Simulation summary

PBEsol on r²SCAN+rVV10 geometries run on slab model of the monoclinic Hf0.5Zr0.5O2 (001) surface (P21/c, free-standing, 6 cation layers), Hf and Zr in alternate planes, 2×1 cell, bare, doped with 2 La for Hf and 1 O vacancy per 53 Å² cell, dopants in the middle layers (remark: not checked against measurements; its sign can depend on which middle layer the dopants took) finished: change with doping in E_vac(high) − E_vac(low), with high and low denoting the faces as ranked before doping = -0.21 eV